[HSE06 fit to orders] monoclinic CaFeLaO6W [No. 7], transition: Curie: mean-field Curie temperature from HSE06 energy mapping = 202 K, Curie–Weiss temperature Θ_CW from a spin-model fit to HSE06 energies of magnetic orders = -107 K, magnon bandwidth W from a fit to HSE06 energies of magnetic configurations = 107 meV, D_sw (HSE06 energy mapping) = 158 meV Å²